Compound & Space group & measured & Functional & Result \\
\hline
Sc2Ge2Se5 & P-3m1 & - & r²SCAN+rVV10 & crystallographic density Dx 4.98 g cm⁻³; energy above the lowest-energy combination of other phases 96 meV atom⁻¹; E_coh 4.45 eV atom⁻¹ \\
InSiPSe & P6₃mc, no. 186 & - & r²SCAN+rVV10 & crystallographic density Dx 4.27 g cm⁻³; energy above the lowest-energy combination of other phases 142 meV atom⁻¹; E_coh 3.70 eV atom⁻¹ \\
chalcopyrite CuBSe₂ & I-42d, no. 122 & - & r2SCAN & crystallographic density Dx 5.71 g cm⁻³; energy above the lowest-energy combination of other phases 42 meV atom⁻¹; E_coh 3.97 eV atom⁻¹ \\
Pt₆AlSn & Fm-3m, no. 225 & - & r2SCAN & crystallographic density Dx 17.60 g cm⁻³; energy above the lowest-energy combination of other phases 23 meV atom⁻¹; E_coh 5.64 eV atom⁻¹; density of states at the Fermi energy 0.50 per eV per atom \\
calcite-type vanadium borate & R-3c, no. 167 & - & r²SCAN+U+rVV10 & crystallographic density Dx 4.08 g cm⁻³; energy above the lowest-energy combination of other phases -44 meV atom⁻¹ \\
TiNiSb₂ & P-3m1, no. 164 & - & PBEsol & crystallographic density Dx 7.74 g cm⁻³; energy above the lowest-energy combination of other phases 114 meV atom⁻¹; density of states at the Fermi energy 0.67 per eV per atom \\
OsAsSe & P21/c & density 10.77 g/cm³ (arsenopyrite type, 298 K, X-ray density) & r²SCAN+rVV10 & crystallographic density Dx 10.69 g cm⁻³; energy above the lowest-energy combination of other phases -60 meV atom⁻¹; E_coh 5.14 eV atom⁻¹ \\
Ge₂IrReS₂ & Pm, no. 6 & - & r²SCAN+rVV10 & crystallographic density Dx 10.05 g cm⁻³; E_coh 5.34 eV atom⁻¹ \\